Computed values

Task: estimate the r2SCAN result for interstitial Y in cubic Al₂Y (space group Fd3̄m, cubic) (remark: not checked against measurements; its lowest form is Y on Al's site plus Al interstitial; a lower path may exist).
Answer: migration volume -9.8 Å³, Vineyard attempt frequency 23 THz and magnitude of the saddle's imaginary frequency 1.3 THz

Task: estimate the scalar-relativistic LDA result for an isolated pair of neutral Be and Y atoms (lowest electronic state found, relative to the separate atoms) (remark: not checked against measurements).
Answer: interaction energy (0.8 Å apart) 89.49 eV, interaction energy (0.9 Å apart) 57.65 eV, interaction energy (1 Å apart) 36.97 eV, interaction energy (1.1 Å apart) 23.71 eV, interaction energy (1.2 Å apart) 15.36 eV and interaction energy (1.3 Å apart) 10.15 eV